{"compound": "bixbyite In2O3", "space_group": "Ia-3", "system": "Be on In's site, C2-symmetric In site, charge -1, Be relaxed off the site", "method": "HSE06", "distance from Be to O (the nearest O among the neighbors of Be and of its starting site) [Å]": 1.60, "stretching force constant between Be and O (the nearest O among the neighbors of Be and of its starting site) [eV/Å²]": 7.5, "distance from Be to O (the 2nd nearest O among the neighbors of Be and of its starting site) [Å]": 1.62, "stretching force constant between Be and O (the 2nd nearest O among the neighbors of Be and of its starting site) [eV/Å²]": 6.2, "distance from Be to O (the 3rd nearest O among the neighbors of Be and of its starting site) [Å]": 1.66, "stretching force constant between Be and O (the 3rd nearest O among the neighbors of Be and of its starting site) [eV/Å²]": 4.1}